First-principles data

Task: estimate the SevenNet-l3i5 (machine-learned potential) result for VRuCoPt intermetallic [Pmmm].
Answer: mean atomic volume 13.3 Å³/atom

Task: estimate the HSEsol result for Ge2 Ru6 Si1 [P-6].
Answer: mean atomic volume 13.5 Å³/atom

Q: What does r2SCAN give for Hg2 Pb2 S1 Te3 [R3m]?
A: The mean atomic volume is 37.9 Å³/atom.

Task: estimate the PBEsol result for As1 Ga1 In3 P3 [Pm] (-2.25% biaxial strain in the (001) plane).
Answer: mean atomic volume 23.9 Å³/atom

Task: estimate the PBEsol result for Mg2 S1 Se3 Zn2 [Pmm2].
Answer: mean atomic volume 23.3 Å³/atom

Task: estimate the AM05 result for BaLa3Zn2 intermetallic [P4mm].
Answer: mean atomic volume 31.4 Å³/atom

Task: estimate the r²SCAN+SOC result for Ti2MoZn intermetallic [Fm-3m].
Answer: mean atomic volume 15.5 Å³/atom

Task: estimate the rev-vdW-DF2 result for Ag2WSe4 [I-42m].
Answer: mean atomic volume 27.1 Å³/atom